Computed values

With SevenNet-l3i5 (machine-learned potential), we obtain for KLiNb$_2$O$_6$ (space group No. 38) a volume per atom of 13.3 Å3/atom.
Calculations on MoSbF6 (space group R-3) with DFT-PBEsol yield a volume per atom of 16.2 Å3/atom.